DFT results

At the LDA level, D022 Ni3Mo (I4/mmm) shows a density of states within about 0.4 eV of the Fermi level of 0.791 states/eV per atom.